Simulation summary

Task: estimate the LDA result for Hf6CN5 (P2/m).
Answer: DOS within ~0.4 eV of E_F 0.260 states/eV per atom

Task: estimate the TM result for the point defect Ir_Pt (site 1 of 2) in tetragonal Cu3 Pt4 (I4/mmm) (sublattice concentration 1/20).
Answer: DOS within ~0.4 eV of E_F 0.946 states/eV per atom

Q: What does PBEsol give for the neutral point defect Zr_Ga in tetragonal Ga1 Ru1 Sc1 Zr1 (P4mm) (32-site supercell)?
A: The DOS within ~0.4 eV of E_F is 0.563 states/eV per atom.

Q: What does MS-B86bl give for the point defect In_Mg in tetragonal Al1 Mg1 Rh2 (P4/mmm) (sublattice concentration 1/8)?
A: The DOS within ~0.4 eV of E_F is 0.276 states/eV per atom.